r²SCAN+rVV10 run on BaMg2Sb2 (space group P-3m1) finished: net magnetic moment = 0.00 μB/atom
r2SCAN run on tetragonal Zr₅In₄Al intermetallic (space group P4/mmm), (110) surface finished: surface energy = 1.34 J/m2
phonons alone in r²SCAN, at 300 K run on monoclinic S₂Se₂Y₃ (space group C2/m) finished: mean free path of electrons at 300 K in r2SCAN, with any correction for spin-orbit coupling = 6.8 nm, phonon-limited resistivity at 300 K in r2SCAN, with any correction for spin-orbit coupling = 46.14 μΩ cm
r2SCAN run on Mn7InN2 (space group P4/mmm) finished: shear modulus = 71 GPa, Young's modulus = 174 GPa